DFT results

r²SCAN+rVV10 run on KN₃(100) on NbO₂(100) finished: work of separation W_sep = 0.72 J/m², minimum atom–atom distance between film and substrate = 2.17 Å, interface dipole (ID) = -0.27 eV
r²SCAN+rVV10 with HSE06 band edges run on BiS₂(101̄)/SrHfO₃(010) stack finished: valence band step from the substrate to the film = 1.96 eV
r²SCAN with HSE06 band edges run on Pd₂Ge on top of InAlAs₂(001) (remark: this method failed a lab check: a barrier's change between two contacts on one III–V crystal; this method failed a lab check: a barrier's change between two nitrides or other such compounds on Si or Ge) finished: electron Schottky barrier = 0.72 eV, hole Schottky barrier = 0.64 eV
r²SCAN+rVV10 run on PtO₂(100) on CsPbCl₃(110) finished: work of separation W_sep = 1.19 J/m², minimum atom–atom distance between film and substrate = 2.26 Å, interface dipole (ID) = 1.41 eV